DFT results

Formula; Space group; System; Method; Result
alpha-AlF₃(112̄0) surface; -; -; r2SCAN; surface energy 1.12 J/m²
defect chalcopyrite ZnGa₂Se₄; #82; -; r2SCAN; "shear modulus 28 GPa; Young's modulus 69 GPa"
cadmium iron telluride CdFe₂Te₄; #7; transition: Curie; HSE06 fit to orders, Monte Carlo; Curie temperature by the fit to orders in HSE06 708 K
BaLa5Ga3; Pnma; -; r2SCAN; volume 32.7 Å³ per atom
rubidium silver molybdenum sulfide RbAgMoS₄; #82; (110) face; r2SCAN+rVV10; surface energy 0.28 J/m²
La₂Cu(SeO₃)₄; #14; -; r2SCAN+U; net moment 0.00 μB per atom
Be₂GaAl₅Si₂N₁₀(101) surface; #4; -; r2SCAN; surface energy 1.87 J/m²
yttrium rhodium cadmium silicide YRhCdSi; #62; no spin; r2SCAN; calculated band gap 0.00 eV